First-principles data

Task: estimate the r2SCAN+U result for BaYCuCoO5 [P4mm, tetragonal].
Answer: formation energy -2.3 eV per atom

Q: What does r²SCAN give for Y5Pd4Pt [P4/mmm, tetragonal] (remark: metallic, and in good metals electrons carry most of the heat)?
A: The bulk over shear modulus is 2.90, the longitudinal sound speed is 4.23 km/s, the transverse sound speed is 2.06 km/s, the mean sound speed is 2.31 km/s, the Debye temperature is 248 K and the minimum lattice thermal conductivity is 0.60 W/(m K).